Computed values

Hf2ZrTiN4 (P3m1, #156) by vdW-DF3-opt2 → electronic DOS in a window of about ±0.2 eV centered on the Fermi energy 0.290 states/eV per atom